{"compound": "gaseous TiCl3(OtBu)⁻", "system": "doublet, anion of: (tert-butoxo)trichlorotitanium", "method": "ωB97X-D3(BJ)", "largest Cl-Ti-O angle [degrees]": 118}